Computed values

the gas-phase ligand exchange Ni(CH2CHCH2)Cp + GeH4 → NiHCp + GeH3CH2CHCH2 by ωB97X-D3(BJ) => Ni–H internuclear separation for the new bond in the first-listed product 1.54 Å, MBO of the newly formed Ni–H bond in product 1 0.97, net atomic charge of Ni in the first product by Hirshfeld partitioning 0.21 e, length of the newly formed Ge–C bond in the second product 1.96 Å, MBO of the newly formed Ge–C bond in product 2 0.98, partial atomic charge of germanium in the second product (Hirshfeld method) 0.28 e
gas-phase ligand exchange Ni(dmap)2 + SiH(CH3)3 → NiH(dmap) + Si(CH3)3(OCH(CH2N(CH3)2)(CH3)), dmap: 1-dimethylamino-2-propoxide by ωB97X-D3(BJ) => Ni–H internuclear separation for the new bond in the first-listed product 1.56 Å, MBO of the newly formed Ni–H bond in product 1 0.95, net atomic charge of Ni in the first product by Hirshfeld partitioning 0.26 e, length of the newly formed Si–O bond in the second product 1.66 Å, MBO of the newly formed Si–O bond in product 2 1.11, partial atomic charge of silicon in the second product (Hirshfeld method) 0.43 e